DFT results

RPBE on rescaled r2SCAN geometries predicts that a free-standing (0001) nanofilm (thickness 3.03 nm) of TaN (tantalum mononitride) (P$\bar{6}$m2) (21-atomic-layer slab, Ta termination on both surfaces, 300 K, current ∥ [1$\bar{1}$00]) (remark: not checked against measurements; functionals differ widely on its moments) has a ballistic conductance per width of 9.48 G₀/nm, a ballistic conductance per cross-sectional area of 0.240 ×10¹⁵ S/m², a ratio to the bulk's ballistic conductance per area of 5.82 and a ratio to the bulk's conductivity (at the same constant relaxation time) of 5.14.

RPBE on rescaled r2SCAN geometries predicts that a free-standing (0001) nanofilm (thickness 0.5 nm) of Cu$_{2}$Al$_{3}$ (P$\bar{3}$m1) (5 atomic planes, Al termination top and bottom, bulk-truncated d$_{12}$(Al–Cu) = 0.95 Å, 300 K, I ∥ [1$\bar{1}$00]) (remark: not checked against measurements) has a ballistic conductance per width of 6.80 G₀/nm, a ballistic conductance per cross-sectional area of 1.04 ×10¹⁵ S/m², a ratio to the bulk's ballistic conductance per area of 1.68 and a ratio to the bulk's conductivity (at the same constant relaxation time) of 1.71.

RPBE on rescaled r2SCAN geometries gives a free-standing (100) nanofilm (thickness 0.74 nm) of Ni$_{2}$Si (dinickel silicide) (Pnma) (18 atomic planes, both surfaces truncated at the Ni plane 0.63 Å above the next Ni plane, current in the [010] direction at 300 K) (remark: not checked against measurements) a ballistic conductance per width (Fermi level shifted by -0.2 eV) of 8.14 G₀/nm, a ballistic conductance per width (Fermi level shifted by -0.1 eV) of 7.26 G₀/nm, a ballistic conductance per width (Fermi level shifted by +0.1 eV) of 6.02 G₀/nm and a ballistic conductance per width (Fermi level shifted by +0.2 eV) of 5.34 G₀/nm.

DFT-PBEsol gives a free-standing (110) nanofilm (thickness 0.73 nm) of Ni (nickel) (Fm$\bar{3}$m) (number of atomic layers: 6, T: 300 K, transport axis: [001]) (remark: not checked against measurements) a ballistic conductance per width of 13.4 G₀/nm, a ballistic conductance per cross-sectional area of 1.41 ×10¹⁵ S/m², a ratio to the bulk's ballistic conductance per area of 0.727, a ratio to the bulk's conductivity (at the same constant relaxation time) of 0.679 and a share of the ballistic conductance in the majority spin channel of 34 %.

PBEsol on rescaled r2SCAN geometries gives a free-standing 1.19 nm thick (001) film of Mo2N (I41/amd) (18 atomic layers, 300 K, current along the less conductive in-plane <100> axis) (remark: not checked against measurements) a ballistic conductance per width of 6.51 G₀/nm, a ballistic conductance per cross-sectional area of 0.427 ×10¹⁵ S/m², a ratio to the bulk's ballistic conductance per area of 0.448 and a ratio to the bulk's conductivity (at the same constant relaxation time) of 0.274.

RPBE on rescaled r2SCAN geometries gives a free-standing (110) nanofilm (thickness 2.34 nm) of AuAl$_{2}$ (purple gold) (Fm$\bar{3}$m) (number of atomic layers: 11, T: 300 K, transport axis: [001]) (remark: not checked against measurements) a ballistic conductance per width of 17.1 G₀/nm, a ballistic conductance per cross-sectional area of 0.558 ×10¹⁵ S/m², a ratio to the bulk's ballistic conductance per area of 0.768 and a ratio to the bulk's conductivity (at the same constant relaxation time) of 0.544.

PBEsol on rescaled r2SCAN geometries predicts that a free-standing 0.71 nm thick (0001) film of WC (P-6m2) (5 atomic layers, both faces W-terminated, with 6.8 F atoms/nm² adsorbed in an ordered layer on the top face, 300 K, current along [1-100]) (remark: not checked against measurements) has a ballistic conductance per width (Fermi level shifted by -0.2 eV) of 4.78 G₀/nm, a ballistic conductance per width (Fermi level shifted by -0.1 eV) of 5.19 G₀/nm, a ballistic conductance per width (Fermi level shifted by +0.1 eV) of 5.80 G₀/nm and a ballistic conductance per width (Fermi level shifted by +0.2 eV) of 5.04 G₀/nm.

RPBE on rescaled r2SCAN geometries gives a free-standing 1.09 nm thick (112) film of NbP (I41md) (10 atomic layers, unlike faces with the top one Nb-terminated, with 3.4 N atoms/nm² adsorbed in an ordered layer on the top face, 300 K, current along [11-1]) (remark: not checked against measurements; functionals differ widely on its moments) a ballistic conductance per width of 2.29 G₀/nm, a ballistic conductance per cross-sectional area of 0.162 ×10¹⁵ S/m², a ratio to the bulk's ballistic conductance per area of 4.38, a ratio to the bulk's conductivity (at the same constant relaxation time) of 2.29, a share of the ballistic conductance in the majority spin channel of 48 % and a ratio to the clean film's ballistic conductance (along the same crystal direction) of 0.998.

RPBE on rescaled r2SCAN geometries gives a free-standing (100) nanofilm (thickness 1.75 nm) of CoSi (cobalt monosilicide) (P2$_{1}$3) (32 atomic layers, Co/Si termination on both surfaces, each cut 0.87 Å above the next Co/Si layer, ordered N adlayer on the top surface at 5.2 atoms/nm², T = 300 K, transport along the higher-conductance in-plane <100> direction) (remark: not checked against measurements; functionals differ widely on its moments) a ballistic conductance per width of 3.67 G₀/nm, a ballistic conductance per cross-sectional area of 0.160 ×10¹⁵ S/m², a ratio to the bulk's ballistic conductance per area of 2.12, a ratio to the bulk's conductivity (at the same constant relaxation time) of 1.77, a share of the ballistic conductance in the majority spin channel of 55 % and a ratio to the clean film's ballistic conductance (along the same crystal direction) of 0.724.

DFT (r2SCAN) predicts that a free-standing (100) nanofilm (thickness 1.22 nm) of PtAl (P2$_{1}$3) (ordered adsorption of 4.2 O atoms per nm² on the upper surface of a film 10 atomic layers thick, both surfaces ending in Al/Pt and cut 0.92 Å above the next Al/Pt layer, current flow at 300 K along the in-plane <100> direction that conducts less) (remark: not checked against measurements) has a ballistic conductance per width (Fermi level shifted by -0.2 eV) of 4.44 G₀/nm, a ballistic conductance per width (Fermi level shifted by -0.1 eV) of 4.02 G₀/nm, a ballistic conductance per width (Fermi level shifted by +0.1 eV) of 2.91 G₀/nm and a ballistic conductance per width (Fermi level shifted by +0.2 eV) of 3.04 G₀/nm.

PBEsol on rescaled r2SCAN geometries predicts that a free-standing (001) nanofilm (thickness 3.08 nm) of Pt$_{2}$Si (diplatinum silicide) (I4/mmm) (21-atomic-layer slab, Si termination on both surfaces, 300 K, current ∥ [110]) (remark: not checked against measurements) has a ballistic conductance per width (Fermi level shifted by -0.2 eV) of 16.5 G₀/nm, a ballistic conductance per width (Fermi level shifted by -0.1 eV) of 15.3 G₀/nm, a ballistic conductance per width (Fermi level shifted by +0.1 eV) of 14.6 G₀/nm and a ballistic conductance per width (Fermi level shifted by +0.2 eV) of 14.1 G₀/nm.

RPBE on rescaled r2SCAN geometries gives a free-standing (112) nanofilm (thickness 1.81 nm) of NbAs (niobium arsenide) (I4$_{1}$md) (16-atomic-layer slab, asymmetrically terminated, topmost layer Nb, 300 K, J ∥ [11$\bar{1}$]) (remark: not checked against measurements; functionals differ widely on its moments) a ballistic conductance per width of 3.56 G₀/nm, a ballistic conductance per cross-sectional area of 0.151 ×10¹⁵ S/m², a ratio to the bulk's ballistic conductance per area of 4.74, a ratio to the bulk's conductivity (at the same constant relaxation time) of 2.34 and a share of the ballistic conductance in the majority spin channel of 53 %.

DFT (r2SCAN) predicts that a free-standing (001) nanofilm (thickness 5.38 nm) of Al$_{3}$Zr (zirconium trialuminide) (I4/mmm) (D0₂₃ structure, 37 atomic layers, Al-terminated on both faces with the cut 2.14 Å above the next Al/Zr layer, 300 K, current along [110]) (remark: not checked against measurements) has a ballistic conductance per width of 29.8 G₀/nm, a ballistic conductance per cross-sectional area of 0.429 ×10¹⁵ S/m², a ratio to the bulk's ballistic conductance per area of 0.999 and a ratio to the bulk's conductivity (at the same constant relaxation time) of 0.935.

RPBE on rescaled r2SCAN geometries gives a free-standing (100) nanofilm (thickness 1.12 nm) of PdSi (palladium monosilicide) (Pnma) (16 atomic planes, Si termination top and bottom, bulk-truncated d$_{12}$(Si–Pd) = 0.97 Å, 300 K, I ∥ [010]) (remark: not checked against measurements) a ballistic conductance per width of 5.92 G₀/nm, a ballistic conductance per cross-sectional area of 0.405 ×10¹⁵ S/m², a ratio to the bulk's ballistic conductance per area of 0.835 and a ratio to the bulk's conductivity (at the same constant relaxation time) of 0.587.

PBEsol on rescaled r2SCAN geometries gives a free-standing 0.48 nm thick (110) film of HfN (Fm-3m) (3 atomic layers, 300 K, current along [1-10]) (remark: not checked against measurements) a ballistic conductance per width (Fermi level shifted by -0.2 eV) of 6.21 G₀/nm, a ballistic conductance per width (Fermi level shifted by -0.1 eV) of 6.72 G₀/nm, a ballistic conductance per width (Fermi level shifted by +0.1 eV) of 7.00 G₀/nm and a ballistic conductance per width (Fermi level shifted by +0.2 eV) of 6.53 G₀/nm.

DFT (r2SCAN) predicts that a free-standing (101) nanofilm (thickness 1.12 nm) of CuAl$_{2}$ (copper dialuminide) (I4/mcm) (18-atomic-layer slab, both surfaces Al-terminated, unrelaxed spacing of 0.34 Å to the subsurface Cu layer, ordered H adlayer (4.3 atoms/nm²) on the top surface, T = 300 K, transport along [1$\bar{1}$$\bar{1}$]) (remark: not checked against measurements) has a ballistic conductance per width of 6.87 G₀/nm, a ballistic conductance per cross-sectional area of 0.474 ×10¹⁵ S/m², a ratio to the bulk's ballistic conductance per area of 0.496 and a ratio to the bulk's conductivity (at the same constant relaxation time) of 0.319.

DFT (r2SCAN) gives a free-standing 1.18 nm thick (111) film of Mo (Im-3m) (13 atomic layers, with 5.8 N atoms/nm² adsorbed in an ordered layer on the top face, 300 K, current along [1-21]) (remark: not checked against measurements) a ballistic conductance per width (Fermi level shifted by -0.2 eV) of 8.46 G₀/nm, a ballistic conductance per width (Fermi level shifted by -0.1 eV) of 7.94 G₀/nm, a ballistic conductance per width (Fermi level shifted by +0.1 eV) of 5.66 G₀/nm and a ballistic conductance per width (Fermi level shifted by +0.2 eV) of 5.65 G₀/nm.

r2SCAN on rescaled PBEsol geometries predicts that a free-standing (111) nanofilm (thickness 0.68 nm) of Pt (platinum) (Fm$\bar{3}$m) (slab of 3 atomic layers, ordered Cl adlayer (7.5 atoms/nm²) on the top surface, 300 K, transport along [1$\bar{2}$1]) (remark: not checked against measurements; the adsorbed atoms are so close that they probably repel and overlap) has a ballistic conductance per width (Fermi level shifted by -0.2 eV) of 13.3 G₀/nm, a ballistic conductance per width (Fermi level shifted by -0.1 eV) of 14.2 G₀/nm, a ballistic conductance per width (Fermi level shifted by +0.1 eV) of 12.3 G₀/nm and a ballistic conductance per width (Fermi level shifted by +0.2 eV) of 11.1 G₀/nm.

DFT (r2SCAN) predicts that a free-standing 1.88 nm thick (101) film of Al3Hf (I4/mmm) (D022 structure, 21 atomic layers, both faces Al-terminated and cut 0.90 Å above the next Al layer, 300 K, current along [010]) (remark: not checked against measurements; partly reconstructed from the ideal cut) has a ballistic conductance per width of 9.76 G₀/nm, a ballistic conductance per cross-sectional area of 0.402 ×10¹⁵ S/m², a ratio to the bulk's ballistic conductance per area of 0.771 and a ratio to the bulk's conductivity (at the same constant relaxation time) of 0.647.

DFT (r2SCAN) predicts that a free-standing (100) nanofilm (thickness 0.42 nm) of Cu$_{3}$Al (Pmmn) (with a the shorter of a and b, 2 atomic layers, 300 K, current flowing along [010]) (remark: not checked against measurements) has a ballistic conductance per width of 6.34 G₀/nm, a ballistic conductance per cross-sectional area of 1.17 ×10¹⁵ S/m², a ratio to the bulk's ballistic conductance per area of 1.25 and a ratio to the bulk's conductivity (at the same constant relaxation time) of 1.15.

DFT (r2SCAN) gives a free-standing 0.65 nm thick (0001) film of Os (P63/mmc) (3 atomic layers, with 7.7 Cl atoms/nm² adsorbed in an ordered layer on the top face, 300 K, current along [1-100]) (remark: not checked against measurements; the adsorbed atoms are so close that they probably repel and overlap) a ballistic conductance per width (Fermi level shifted by -0.2 eV) of 10.6 G₀/nm, a ballistic conductance per width (Fermi level shifted by -0.1 eV) of 10.2 G₀/nm, a ballistic conductance per width (Fermi level shifted by +0.1 eV) of 9.95 G₀/nm and a ballistic conductance per width (Fermi level shifted by +0.2 eV) of 10.0 G₀/nm.

DFT (r2SCAN) predicts that a free-standing (110) nanofilm (thickness 1.14 nm) of Cu (copper) (Fm$\bar{3}$m) (slab of 9 atomic layers, ordered F adlayer (5.5 atoms/nm²) on the top surface, 300 K, transport along [001]) (remark: not checked against measurements) has a ballistic conductance per width of 11.6 G₀/nm, a ballistic conductance per cross-sectional area of 0.793 ×10¹⁵ S/m², a ratio to the bulk's ballistic conductance per area of 0.716, a ratio to the bulk's conductivity (at the same constant relaxation time) of 0.539 and a ratio to the clean film's ballistic conductance (along the same crystal direction) of 0.823.

DFT (r2SCAN) gives a free-standing (101) nanofilm (thickness 2.88 nm) of Al$_{3}$Ti (titanium trialuminide) (I4/mmm) (D0_22, 33-layer slab, both surfaces Al-terminated, cleavage plane 0.87 Å above the next Al plane, T = 300 K, transport along [010]) (remark: not checked against measurements) a ballistic conductance per width (Fermi level shifted by -0.2 eV) of 19.7 G₀/nm, a ballistic conductance per width (Fermi level shifted by -0.1 eV) of 18.3 G₀/nm, a ballistic conductance per width (Fermi level shifted by +0.1 eV) of 15.0 G₀/nm and a ballistic conductance per width (Fermi level shifted by +0.2 eV) of 13.0 G₀/nm.

DFT (r2SCAN) gives a free-standing 1.11 nm thick (0001) film of MoP (P-6m2) (7 atomic layers, both faces Mo-terminated, with 5.5 Cl atoms/nm² adsorbed in an ordered layer on the top face, 300 K, current along [1-100]) (remark: not checked against measurements; the adsorbed atoms are so close that they probably repel and overlap) a ballistic conductance per width of 8.45 G₀/nm, a ballistic conductance per cross-sectional area of 0.588 ×10¹⁵ S/m², a ratio to the bulk's ballistic conductance per area of 0.991, a ratio to the bulk's conductivity (at the same constant relaxation time) of 0.455 and a ratio to the clean film's ballistic conductance (along the same crystal direction) of 1.02.